Simulation summary

Compound	System	Method	Remark	Result
substitutional Sb on one Al site 1.1 Å below the Al-terminated Al$_{3}$Ti(110) surface	-	BEEF-vdW on rescaled rev-vdW-DF2 geometries	the same calculation in rev-vdW-DF2 missed its lab check on pure metals	substitutional impurity formation energy (μ_Sb set by gaseous SbH$_{3}$ minus 3/2 H$_{2}$, μ_Al by bulk solid Al) -1.29 eV; impurity segregation energy, E(this site) − E(same site type 4.0 Å deep) -0.62 eV
single S-for-Si substitution in the terminating Ni/Si plane of NiSi(111)	b < a < c setting	rev-vdW-DF2	this method missed its lab check on pure metals	E$_{sub}$ (S from H$_{2}$S(g) − H$_{2}$(g), Si to Si(s)) -0.72 eV; impurity segregation energy, E(this site) − E(same site type 4.9 Å deep) -1.54 eV
Ti-doped Rh(111) (one substitutional dopant, site 2.2 Å below the surface)	-	r2SCAN+rVV10 on rescaled rev-vdW-DF2 geometries	the same calculation in rev-vdW-DF2 missed its lab check on pure metals; the slab may have a lower magnetic state	Ti_Rh defect formation energy with chemical potentials from solid Ti and solid Rh -3.16 eV; impurity segregation energy, E(this site) − E(same site type 4.3 Å deep) -0.62 eV
Ti-doped Ir(111) (one substitutional dopant, site 2.2 Å below the surface)	-	r2SCAN+rVV10 on rescaled rev-vdW-DF2 geometries	the same calculation in rev-vdW-DF2 missed its lab check on pure metals	Ti_Ir defect formation energy with chemical potentials from solid Ti and solid Ir -3.63 eV; impurity segregation energy, E(this site) − E(same site type 4.4 Å deep) -0.72 eV
Ga in place of one Si atom in the top plane of the Si-terminated PtSi(011) surface	axes b < a < c	rev-vdW-DF2	this method missed its lab check on pure metals	substitutional impurity formation energy (μ_Ga set by gaseous GaH$_{3}$ minus 3/2 H$_{2}$, μ_Si by bulk solid Si) -1.82 eV; impurity segregation energy, E(this site) − E(same site type 5.1 Å deep) -0.11 eV
Ag in place of one Mo atom 4.4 Å below the Mo(110) surface	-	RPBE on rescaled rev-vdW-DF2 geometries	the same calculation in rev-vdW-DF2 missed its lab check on pure metals	Ag_Mo defect formation energy with chemical potentials from solid Ag and solid Mo 1.94 eV
substitutional C on the Ni site 4.4 Å below the Ni-terminated δ-Ni$_{2}$Si(100) surface	lattice constants ordered b < a < c, carbon displaced from the site upon relaxation	rev-vdW-DF2	this method missed its lab check on pure metals; the clean slab may be magnetic	substitutional formation energy (C from CH$_{4}$(g) − 2 H$_{2}$(g), Ni to ferromagnetic solid Ni) 4.66 eV
substitutional Ag at the Al site 2.1 Å below the Al/Co-terminated CoAl(110) surface	-	rev-vdW-DF2	this method missed its lab check on pure metals	Ag_Al defect formation energy with chemical potentials from solid Ag and solid Al 2.95 eV; impurity segregation energy, E(this site) − E(same site type 4.1 Å deep) 0.07 eV